Compound  Symmetry  Theory  Result
Ca2Rh  I4/mcm  PET-OMat-S (machine-learned potential)  shear modulus (Hill average) 19.29 GPa; Young's modulus (Hill average) 50.35 GPa; elastic constant C11 73.34 GPa; elastic constant C12 35.96 GPa; elastic constant C13 21.68 GPa; elastic constant C33 82.07 GPa
monoclinic Pt2Pd3Zn2 intermetallic  C2/m, no. 12  MACE-MPA-0 (machine-learned potential)  shear modulus (Hill average) 47.96 GPa; Young's modulus (Hill average) 130.9 GPa; Poisson's ratio (Hill average) 0.365; longitudinal speed of sound in a polycrystal 4.124 km/s; transverse speed of sound in a polycrystal 1.901 km/s; elastic Debye temperature 258.4 K